Computed values

Task: estimate the DFT (r2SCAN) result for an O atom (bonded to 2 In and 2 Zn; 3.27 Å from the defect) at interstitial H (charge -1; as H on metal; nearest metals In at 1.9 Å, In at 1.9 Å, Ga at 3.2 Å, Ga at 3.2 Å and Zn at 3.3 Å) in low-density amorphous InGaZnO4 (4.75 g/cm³) (remark: not checked against measurements; a learned potential made the glass; usually not the lowest form at this charge; includes a lasting rearrangement of the glass; without the cell's charged background, about 0.2 eV higher per unit of positive charge; with the core hole its sign may differ).
Answer: ΔEB(O 1s, initial state) with respect to the pristine-film O average -0.61 eV and O 1s BE shift (initial state only, same atom, defective minus pristine) -0.35 eV